First-principles data

LC-ωPBE-D3(BJ)/SMD//B3LYP-D4 with no outer waters and a literature proton hydration energy predicts that the aqueous equilibrium [Cu(NH3)(H2O)2]⁺ ⇌ [Cu(NH3)(OH)] + H2O + H⁺ (remark: the same calculation in ωB97M-V/SMD missed its lab check; the method's mean absolute error on like measurements is 4.1 log units) has a pK_a at 25 °C of 8.0. r2SCAN+rVV10 gives one N2 molecule in non-crystalline Ta₂O₅ (transition state with closest guest–host pair N···O at 2.21 Å, in one cell's bottleneck, bounded by a ring of 5 Ta plus 5 O and centred 1.58 Å from the nearest atom of the glass without the guest) (remark: a learned potential made the glass; bonds of the glass change) a largest harmonic wavenumber of the guest species with the host immobilized of 2420 1/cm, a harmonic vibrational frequency of the guest's 2nd highest mode with the glass atoms frozen of 410 1/cm, a 3rd highest harmonic eigenfrequency of the guest with the glass immobilised of 360 1/cm, a 4th highest harmonic vibrational wavenumber of the guest in the rigid glass of 340 1/cm and a 5th highest harmonic vibrational wavenumber of the guest in the rigid glass of 200 1/cm.